DFT results

| Compound | Space group | System | Method | Result |
|---|---|---|---|---|
| O'3-sodium nickel oxide | C2/m | temperature: 300 | r2SCAN+U | Γ_4ph/Γ_total of heat-carrying phonons at 300 K (r2SCAN+U, BTE) 8.0 %; Λ_50 (r2SCAN+U phonon BTE, 300 K) 18.6 nm |
| AgFeGe2O6 | C2/c | temperature: 300 | r2SCAN+U | Γ_4ph/Γ_total of heat-carrying phonons at 300 K (r2SCAN+U, BTE) 21.9 %; Λ_50 (r2SCAN+U phonon BTE, 300 K) 7.2 nm |
| Ni2Ge3O8 | R-3m | temperature: 300 | r2SCAN+U | Γ_4ph/Γ_total of heat-carrying phonons at 300 K (r2SCAN+U, BTE) 2.5 %; Λ_50 (r2SCAN+U phonon BTE, 300 K) 64.8 nm; r2SCAN+U isotope effect P = κ_pure/κ_nat − 1 on the lattice thermal conductivity at 300 K 2.6 % |
| Mg₃MnO₄ | Cmmm | temperature: 300 | r2SCAN+U | Γ_4ph/Γ_total of heat-carrying phonons at 300 K (r2SCAN+U, BTE) 8.0 %; Λ_50 (r2SCAN+U phonon BTE, 300 K) 62.1 nm |
| VBrF₂ | C2/m | temperature: 300 | r2SCAN+U+rVV10 | Γ_4ph/Γ_total of heat-carrying phonons at 300 K (r2SCAN+U, BTE) 13.0 %; Λ_50 (r2SCAN+U phonon BTE, 300 K) 19.8 nm |
| γ-nickel orthosilicate | - | temperature: 300, grain: 20 | r2SCAN+U | Γ_4ph/Γ_total of heat-carrying phonons at 300 K (r2SCAN+U, BTE) 3.0 %; Λ_50 (r2SCAN+U phonon BTE, 300 K) 122.3 nm |
| La₂Cu₂O₅ | C2/c | temperature: 300 | r2SCAN+U | Γ_4ph/Γ_total of heat-carrying phonons at 300 K (r2SCAN+U, BTE) 13.6 %; Λ_50 (r2SCAN+U phonon BTE, 300 K) 12.5 nm |
| NaAlCr₄O₈ | F-43m | temperature: 300 | r2SCAN+U | Γ_4ph/Γ_total of heat-carrying phonons at 300 K (r2SCAN+U, BTE) 3.1 %; Λ_50 (r2SCAN+U phonon BTE, 300 K) 162.9 nm |